Calculated properties

According to r2SCAN meta-GGA, orthorhombic UMoB$_4$ (space group #55) (remark: the magnetic order is undecided) has a largest atomic moment of 1.54 μB, a magnetisation of 0.32 T and a size of the spin polarisation at Fermi level of 0.0 %.